MnZn2S3 (space group I-4m2) by GGA-PBE (remark: doubtful) → hole mass (harmonic mean over directions) 2.653 m_e
Bi$_{2}$O$_{3}$ (bismuth trioxide) (space group P$\bar{3}$m1) by r2SCAN meta-GGA → hole mass (harmonic mean over directions) 1.021 m_e
GaAl$_{2}$BN$_{4}$ (space group P1) by GGA-PBEsol (remark: doubtful: the cells may differ in a second way, such as a distortion that only some of them made, so their differences needn't come from the stated change) → hole mass (harmonic mean over directions) 2.111 m_e
cubic perovskite cesium tin tribromide, biaxial ε$_{∥}$ = +0.5%, (110) plane by DFT-LDA (remark: doubtful: the gap is so narrow that the bands may be inverted) → hole mass (harmonic mean over directions) 0.029 m_e
Cu$_{2}$GaAlSe$_{4}$ (space group I$\bar{4}$) by GGA-PBE → hole mass (harmonic mean over directions) 0.185 m_e
Mg$_{2}$ZrTiO$_{6}$ (space group P4/mmm) by GGA-PBE (remark: doubtful) → hole mass (harmonic mean over directions) 1.639 m_e
ZrTi3O8 (space group P-4m2) by optB88-vdW → hole mass (harmonic mean over directions) 2.124 m_e
Ba$_{2}$SrTi$_{3}$O$_{9}$ (space group P4mm) by GGA-PBEsol → hole mass (harmonic mean over directions) 1.152 m_e